Experimentally, V (Im-3m) has a work function of 4.1 eV (W0 in W = W0 + alpha T, extrapolated to 0 K, thermionic emission). r2SCAN meta-GGA gives the (100) face of vanadium (space group #229) (16.4 Å slab model cut between planes separated by 1.49 Å, atomic positions optimized in a (1×1) cell) (remark: r2SCAN probably overstates the clean faces' magnetism) a workfunction of 3.8 eV.
r2SCAN meta-GGA gives brittle cleavage along a (111) sheet of Mo solutes occupying Ir lattice sites in iridium (space group #225) (Mo coverage 3.91 atoms nm⁻² or 1 per 4 primitive 1×1 cells, no net cell charge, cleavage through a 2.22 Å interlayer gap, Mo on the relaxed free surface after separation) a workfunction (of the face with Mo) of 5.4 eV.